Simulation summary

rhombohedral lead cadmium fluoride PbCdF₆ [R3̄]
functional: DFT (r2SCAN)
theoretical direct band gap: 3.07 eV

orthorhombic copper iron selenide CuFe₂Se₃ [Pnma]
functional: DFT (r2SCAN)
theoretical direct band gap: 0.71 eV